Calculated properties

1. rhombohedral GeTe, -0.75% biaxial strain in the (0001) plane: PET-OMat-S (machine-learned potential) strain-induced change in total energy 0.633 meV per atom, avg. in-plane stress (+ = tension) -0.457 GPa
2. In3Ga2AlN6 (Cm), +2.4% shear strain between [001] and [010]: DFT (PBE) strain-induced change in total energy 1.662 meV per atom, τ 1.626 GPa
3. CaCu5-type YCo5, -1.5% uniaxial strain along [0001]: SevenNet-0 (machine-learned potential) strain-induced change in total energy 1.677 meV per atom, stress along the uniaxial loading direction (positive for tension) -2.577 GPa
4. Nb2PtPdSi2 (Pmn21), +2% biaxial strain in the (001) plane: PET-OMat-S (machine-learned potential) strain-induced change in total energy 12.41 meV per atom, avg. in-plane stress (+ = tension) 6.279 GPa
5. In2PAs (P-4m2), +2.25% shear strain between [001] and [100]: SevenNet-l3i5+D3(BJ) (machine-learned potential) strain-induced change in total energy 1.440 meV per atom, τ 0.756 GPa
6. InAlO3 (R32), +3% uniaxial strain along [1-100], other dimensions held: DFT (PBEsol) strain-induced change in total energy 9.457 meV per atom, stress along the uniaxial loading direction (positive for tension) 9.695 GPa
7. osbornite (TiN), -0.5% uniaxial strain along [001]: GFN1-xTB (tight binding) strain-induced change in total energy 0.101 meV per atom, stress along the uniaxial loading direction (positive for tension) -1.335 GPa
8. orthorhombic NaBF4, -0.5% biaxial strain in the (100) plane: SevenNet-0+D3(BJ) (machine-learned potential) strain-induced change in total energy 0.137 meV per atom, avg. in-plane stress (+ = tension) -0.375 GPa
9. TiNb2TaC4 (P2/m), +1.6% biaxial strain in the (010) plane: PET-MAD-S 1.6 (machine-learned potential) strain-induced change in total energy 8.504 meV per atom, avg. in-plane stress (+ = tension) 7.578 GPa
10. GaAl2Sb3 (P3m1), +2.4% uniaxial strain along [0001], other dimensions held: DFT (PBE) strain-induced change in total energy 5.007 meV per atom, stress along the uniaxial loading direction (positive for tension) 2.220 GPa
11. PdSeS (Pca21), -1.5% biaxial strain in the (001) plane: rVV10 strain-induced change in total energy 3.606 meV per atom, avg. in-plane stress (+ = tension) -1.839 GPa
12. simple cubic Si, +2% biaxial strain in the (111) plane: PET-OMAD-S (machine-learned potential) strain-induced change in total energy 3.517 meV per atom, avg. in-plane stress (+ = tension) 1.911 GPa